Ba$_2$NbO$_6$Ti (I4$_1$/amd, #141) / r2SCAN meta-GGA / mean atomic volume 13 A^3/atom
BaCeCl5 (C2/c) / r2SCAN+U / mean atomic volume 27 A^3/atom